DFT results

* NaRh2O3(OH) (space group P21/m): HSE06 calculated least direct gap 3.26 eV